DFT (PBE) gives SnGeSb4Te8 [Cm] (-1% uniaxial strain along [001]) a distance from tin to the furthest atom in its first coordination sphere of 3.530 Å and an average Poisson strain of 0.123 %.